Calculated properties

Rb₂AgBr₃Cl in Amm2, neutral Ag vacancy defect, relative to the pure elements, supercell of 28 atoms by MS-PBEl (remark: doubtful: it includes the strain energy of another functional's geometry) → formation energy 1.6 eV
Sn₄GeS₄Se in Cm, neutral Sn vacancy defect (site 1 of 4), relative to the pure elements, supercell of 30 atoms by PBEsol → formation energy 0.7 eV
Hf₄Ta₂Al₃C₃ in C2/c, neutral Hf vacancy defect (site 1 of 2), relative to the pure elements, supercell of 24 atoms by PBEsol → formation energy 5.2 eV
Ge3Si3N8 in Cc, neutral Ge vacancy (site 1 of 3), 28-atom cell, from the pure elements by MACE-MPA-0 (machine-learned potential) → formation energy 6.4 eV
K₂FeC₄O₄ in Fddd, neutral K vacancy defect, relative to the pure elements, supercell of 44 atoms by r2SCAN → formation energy 3.2 eV
Ga₃PSb₂ in R3, neutral antisite Ga on the Sb sublattice (site 2 of 2), relative to the pure elements, supercell of 24 atoms by r2SCAN+D3(BJ)-ATM → formation energy 1.4 eV
Rb₂PdAgF₆ in I4/mmm, neutral F vacancy defect (site 1 of 2), relative to the pure elements, supercell of 30 atoms by WC (remark: doubtful: it includes the strain energy of another functional's geometry) → formation energy 3.0 eV
LaHfGe₃ in P6₃/mmc, neutral He interstitial, relative to the pure elements, supercell of 30 atoms by r2SCAN → formation energy 2.4 eV
SrPt₃ in R-3m, neutral Pt vacancy defect (site 1 of 3), supercell size: 36 atoms, chemical potential limit: Sr-rich by PBEsol → formation energy 1.4 eV
Sr₄PdZn₃ in Pmm2, neutral Sr vacancy defect (next to 4 Pd, 6 Sr and 3 Zn), relative to the pure elements, supercell of 32 atoms by HSE06 (remark: doubtful: it includes the strain energy of another functional's geometry) → formation energy 1.6 eV
ordered Ga₀.₂₅Al₀.₇₅Sb in P3m1, neutral antisite Sb on the Ga sublattice, relative to the pure elements, supercell of 32 atoms by HSE06 (remark: doubtful: it includes the strain energy of another functional's geometry) → formation energy 1.9 eV
TiPdZnAl in F-43m, neutral antisite Ti on the Pd sublattice, relative to the pure elements, supercell of 32 atoms by MACE-MPA-0 (machine-learned potential) → formation energy 1.5 eV
K₇TaAs₄ in Pmn2₁, neutral K vacancy defect (16-fold site), relative to the pure elements, supercell of 24 atoms by r2SCAN → formation energy 1.1 eV
Mg2Au4Sn in C2/m, neutral Au vacancy (next to 8 Au and 6 Mg), 42-atom cell, from the pure elements by HSE06 (remark: doubtful: it includes the strain energy of another functional's geometry) → formation energy 0.7 eV
KICl₂ in R-3m, neutral antisite I on the Cl sublattice, relative to the pure elements, supercell of 28 atoms by PET-OMat-S+D3(BJ) (machine-learned potential) → formation energy 0.7 eV
Ga₃P₂As in P3m1, neutral antisite As on the Ga sublattice (site 4 of 6), relative to the pure elements, supercell of 48 atoms by MACE-MPA-0+D3(BJ) (machine-learned potential) → formation energy 1.7 eV
Lu₂ScAlO₆ in R3, neutral O self-interstitial, relative to the pure elements, supercell of 40 atoms by MACE-MPA-0 (machine-learned potential) → formation energy 0.6 eV
TaW₅Mo₂ in Pbam, neutral W vacancy defect (site 3 of 3), relative to the pure elements, supercell of 32 atoms by WC (remark: doubtful: it includes the strain energy of another functional's geometry) → formation energy 3.9 eV
PdAu₃Cu₂In₃ in P-62m, neutral antisite Au on the In sublattice, relative to the pure elements, supercell of 27 atoms by HSE06 (remark: doubtful: it includes the strain energy of another functional's geometry) → formation energy 0.1 eV
ordered AlP₀.₅As₀.₅ in Pca2₁, neutral P vacancy defect, relative to the pure elements, supercell of 32 atoms by TM (remark: doubtful: it includes the strain energy of another functional's geometry) → formation energy 3.1 eV
LiFeSiO₄ in Pc, neutral O vacancy defect (site 2 of 4), relative to the pure elements, supercell of 28 atoms by PBEsol → formation energy 4.8 eV
Hf₃NbS₈ in P-3m1, neutral S vacancy defect (site 2 of 4), relative to the pure elements, supercell of 36 atoms by r2SCAN+rVV10 (remark: doubtful: it includes the strain energy of another functional's geometry) → formation energy 2.1 eV
FrNa₂P in Pmmn, neutral Na self-interstitial, relative to the pure elements, supercell of 32 atoms by PET-MAD-S 1.6 (machine-learned potential) → formation energy 1.2 eV
CsSnF₂Br in Cm, neutral Sn vacancy defect, relative to the pure elements, supercell of 35 atoms by HSE06 (remark: doubtful: it includes the strain energy of another functional's geometry) → formation energy 0.4 eV